{"formula": "Hf4IrNi", "sg": "F-43m, #216", "xc": "DFT (PBE)", "maximum site-projected spin moment [Bohr magnetons]": 0.000}
{"formula": "CdHg2SeTe2", "sg": "P3m1, #156", "xc": "PET-OMAD-S+D3(BJ) (machine-learned potential)", "remark": "without LO-TO splitting", "highest-frequency Γ mode without LO–TO splitting [1/cm]": 168}
{"formula": "NaLi3H4", "sg": "Pmmm", "xc": "DFT-LDA", "heat of formation [eV per atom]": -0.5}
{"formula": "LiHS", "sg": "Pmc2_1, #26", "case": "[010] axis strained uniaxially by -3%", "xc": "DFT (PBEsol)", "remark": "without LO-TO splitting", "highest-frequency Γ mode without LO–TO splitting [1/cm]": 2571}
{"formula": "Ba3ZrTi2O9", "sg": "P4mm, #99", "case": "+1% uniaxial deformation along [001], cell otherwise fixed", "xc": "rigid-ion Morse (force field)", "remark": "doubtful", "energy relative to the unstrained structure [meV/atom]": 1.140, "uniaxial stress (tension positive) [GPa]": 2.655}
{"formula": "CsRbPtCl3Br3", "sg": "R3m, #160", "xc": "PET-MAD-S 1.6 (machine-learned potential)", "elastic constant C44 [GPa]": 5.93}
{"formula": "Co2Cu3", "sg": "R-3m", "xc": "LAK", "calculated E_gap [eV]": 0.0}
{"formula": "W2Mo5CrN8", "sg": "Pm, #6", "case": "[010] axis strained uniaxially by -1%", "xc": "DFT (PBE)", "calculated E_gap [eV]": 0.0}